## Cu2MoO4 (I41/amd, #141)
r2SCAN+U results
calculated least direct gap: 1.64 eV

## LiMgOF (Pnma)
r2SCAN meta-GGA results
volume: 9.4 Å³/atom

## PbV2O7 (P-31c), element: O, face: (1 0 0)
r2SCAN meta-GGA results
energy of a vacancy of O in a face: 1.28 eV

## nickel orthophosphate (Cmce, #64)
HSE06 hybrid DFT results
remark: the magnetic order is undecided
largest atomic moment: 1.74 μB
magnetisation: 0.19 T
lead of parallel spins over the best other order: -2 meV per magnetic atom

## Li47MoO24 (Pm, #6)
r2SCAN meta-GGA results
volume: 7.9 Å³/atom

## NaSiSe2 (P2/c), (010) surface
r2SCAN meta-GGA results
surface energy: 0.27 J/m2

## PaCoSn (F-43m, #216), (210) face, no spin
r2SCAN meta-GGA results
surface energy: 1.47 J/m2

## CaLu2ZrTe6 (Fdd2, #43)
r2SCAN+rVV10 results
shear modulus: 24 GPa
Young's modulus: 59 GPa

## Gd5Rh11 (P3m1, #156)
r2SCAN meta-GGA results
density: 11.29 g/cm³
energy above competing phases: 40 meV/atom
cohesive energy: 5.65 eV/atom
states at Fermi level: 0.63 per eV per atom

## InAs3O9 (Cc, #9), (111) face
r2SCAN meta-GGA results
remark: may be polar
surface energy: 0.77 J/m2

## OsAlSb (Cmce), (110) surface
r2SCAN+rVV10 results
work function: 4.57 eV

## RbMo3O9 (C2)
HSE06 hybrid DFT results
volume: 19.7 Å³/atom